{"compound": "Y3Al2InN6", "space_group": "P31m, trigonal", "system": "substitutional O impurity at the N site (O_N) (next to 1 In and 3 Y), O doping level: 16.7%", "method": "r2SCAN", "net μ_spin per cell [Bohr magnetons]": 0.984, "maximum spin magnetic moment on a single atom [Bohr magnetons]": 0.145}
{"compound": "wurtzite BP", "space_group": "P63mc", "system": "neutral B-on-P antisite, 36-atom cell", "method": "PBE", "remark": "doubtful", "net μ_spin per cell [Bohr magnetons]": 0.172, "maximum spin magnetic moment on a single atom [Bohr magnetons]": 0.007}
{"compound": "Li2HfWO6", "space_group": "R3", "system": "neutral W-on-Li antisite (3-fold site), 40-atom cell", "method": "PBE", "net μ_spin per cell [Bohr magnetons]": 1, "maximum spin magnetic moment on a single atom [Bohr magnetons]": 0.444}
{"compound": "Y3InN4", "space_group": "R-3m, rhombohedral", "system": "neutral In vacancy defect (v_In), biaxial ε∥ = +1.2% in (0001) ({111} in cubic indices), 32 atoms/cell", "method": "LDA", "remark": "doubtful: the moment doesn't fit the electron count, so bands are partly filled on this k-mesh", "net μ_spin per cell [Bohr magnetons]": 0.867, "maximum spin magnetic moment on a single atom [Bohr magnetons]": 0.088}
{"compound": "t-hafnium oxide", "system": "neutral Hf vacancy defect (v_Hf), -3% biaxial strain in the (001) plane, 24-atom supercell", "method": "optB86b-vdW", "net μ_spin per cell [Bohr magnetons]": 4, "maximum spin magnetic moment on a single atom [Bohr magnetons]": 0.512}
{"compound": "germanium nitride", "space_group": "I-43d, cubic", "system": "substitutional Bi impurity at the Ge site (Bi_Ge), sublattice concentration 1/12", "method": "PBE", "remark": "doubtful: the moment doesn't fit the electron count, so bands are partly filled on this k-mesh", "net μ_spin per cell [Bohr magnetons]": 0.777, "maximum spin magnetic moment on a single atom [Bohr magnetons]": 0.109}
{"compound": "WMoO6", "space_group": "P4/n", "system": "N substituting for O (next to 1 Mo), 8.33% N", "method": "r2SCAN", "net μ_spin per cell [Bohr magnetons]": 1, "maximum spin magnetic moment on a single atom [Bohr magnetons]": 0.230}
{"compound": "CdI2-type magnesium bromide", "system": "substitutional Se impurity at the Br site (Se_Br), -0.5% (0001) epitaxial strain, dopant fraction 1/18", "method": "BLYP+D3(BJ)", "net μ_spin per cell [Bohr magnetons]": 1, "maximum spin magnetic moment on a single atom [Bohr magnetons]": 0.706}
{"compound": "TiNbCo4", "space_group": "F-43m", "system": "Ni substituting for Co, 1 in 16", "method": "PBE", "remark": "doubtful", "net μ_spin per cell [Bohr magnetons]": 5.818}
{"compound": "GeCu2O4", "space_group": "Fddd", "system": "Li substituting for Cu, 1 in 8", "method": "PBEsol", "remark": "doubtful", "net μ_spin per cell [Bohr magnetons]": 0.067}
{"compound": "wurtzite indium phosphide", "system": "neutral P vacancy defect (v_P), 36-site supercell", "method": "TASK", "remark": "doubtful", "net μ_spin per cell [Bohr magnetons]": 0.500, "maximum spin magnetic moment on a single atom [Bohr magnetons]": 0.042}
{"compound": "tetragonal barium peroxide", "space_group": "I4/mmm, tetragonal", "system": "substitutional Na impurity at the Ba site (Na_Ba), sublattice concentration 1/8", "method": "PBEsol", "net μ_spin per cell [Bohr magnetons]": 0.993, "maximum spin magnetic moment on a single atom [Bohr magnetons]": 0.081}